First-principles data

[LAK on r2SCAN geometries] ZnO:Mo (P6₃mc) with [Mo] = 8.8×10²⁰ cm⁻³ (2.08% of Zn sites), neutral dopants arranged periodically, fixed undoped r2SCAN cell, without spin-orbit interaction (remark: not checked against measurements): doped-to-undoped band velocity ratio at the Fermi surface, corrected for supercell band folding = 0.96, fraction of spectral weight remaining in the unfolded band at the Fermi surface (FS) = 95 %, Mo-derived fraction of the band at the Fermi level EF = 1.9 %, pre-doping band weight on the replaced atom at EF = 0.9 %
[DFT-r2SCAN] R3m InGaZnO4 with Si substituted for 4% of the In atoms (4.9×10²⁰ cm⁻³), Ga and Zn on separate crystal planes, periodically arranged neutral dopants, cell fixed to the undoped r2SCAN one, spin-orbit interaction omitted (remark: not checked against measurements): doped-to-undoped band velocity ratio at the Fermi surface, corrected for supercell band folding = 0.99, fraction of spectral weight remaining in the unfolded band at the Fermi surface (FS) = 98 %, Si-derived fraction of the band at the Fermi level EF = 0.5 %, pre-doping band weight on the replaced atom at EF = 1.2 %